Simulation summary

## Ge–H bond cleavage by H2O in the GeH(SiH3)(OH)–H cluster model of SiGe in aqueous solution, direct pathway with no adduct intermediate, in pure water, 3 extra water molecules treated explicitly
DLPNO-CCSD(T)/CBS//B3LYP-D4 plus ωB97M-V/SMD solvation results
remark: this method missed its lab check; the change with temperature is unreliable; ωB97M-V's barriers for Ge and SiGe are far above those from measured etch rates
log10 of the pseudo-first-order Eyring rate constant per bond in s⁻¹ at 80 °C in pure water: -15.3
log10 of the pseudo-first-order Eyring rate constant per bond in s⁻¹ at 160 °C in pure water: -11.6

## aqueous cleavage of the Zr-O bond of Zr(OH)3-OSi(OH)3 (a cluster model of a silicate of Zr) by acid hydrolysis with H3O⁺, hydrolysis in 1 M etchant with 3 extra explicit solvent waters
r2SCAN-D4/SMD//B3LYP-D4 results
remark: this method missed its lab check; the change with temperature is unreliable; the metal has fewer neighbors than in many solids, so may react far more easily than its film; the metal may hold too few waters; ωB97M-V's barriers on metals are below measured ones; forms with a further bridge, which can be much lower, were left out
log₁₀(k_TST/s⁻¹) per bond (80 °C, [etchant] = 1 M): 4.2
log₁₀(k_TST/s⁻¹) per bond (160 °C, [etchant] = 1 M): 5.6